Calculated properties

In-doped 4H-SiC (P6₃mc, 1.0×10²¹ cm⁻³, 2.08% of C sites substituted), neutral impurity under periodic boundary conditions, hexagonal-layer site surrounded by 4 Si, site-symmetry group 3m, cell held at the undoped r2SCAN lattice, without spin-orbit coupling / HSE06 on r²SCAN geometries (remark: not checked against measurements; another form is close in energy, and other methods may prefer it) / share of the conduction band edge on In 3.5 % / spin splitting of the conduction band edge (minority minus majority) 0.013 eV